Q: What does LDA on r²SCAN+rVV10 geometries give for a shorted capacitor of polar (Pca21) Hf0.5Zr0.5O2 (001) between N-ended TiN(111) electrodes (8 cation planes thick, ordered alloy, rock-salt TiN strained to fit the film, abrupt single-domain model, polarization counted from cubic fluorite, with 1/2 O added and 1/2 H added for each outermost cation at its top interface, polarized away from the top interface) (remark: not checked against measurements; an electrode reconstructed)?
A: The electric field in the film perpendicular to the interfaces (positive in the polarisation direction) is 5.8 MV/cm.

Q: What does PBEsol on r²SCAN+rVV10 geometries give for a shorted MIM capacitor with a monoclinic (P21/c) ZrO₂(001) dielectric and Rh(110) electrodes (8 cation planes, film clamped to the polar phase's lattice, twofold axis a along the polar phase's long axis, fcc Rh strained to the film, abrupt single-domain model) (remark: not checked against measurements)?
A: The magnitude of E⊥ in the film is 0.0 MV/cm.